{"compound": "AsBa6Br4Cl2Sb", "space_group": "I4/mmm, No. 139", "method": "DFT (PBEsol)", "calculated band gap [eV]": 0.74}
{"compound": "In4Mg5Pd4", "space_group": "I4/m, No. 87", "method": "DFT (r2SCAN)", "calculated band gap [eV]": 0.00}
{"compound": "AgSeY2", "space_group": "Cmcm, No. 63", "system": "(110) slab, 3.9 Å thick layer", "method": "hybrid DFT (HSE06)", "calculated band gap [eV]": 0.00}
{"compound": "GaPdZr2", "space_group": "P4/mmm, No. 123", "system": "(110) slab, 8.5 Å thick layer", "method": "hybrid DFT (HSE06)", "calculated band gap [eV]": 0.00}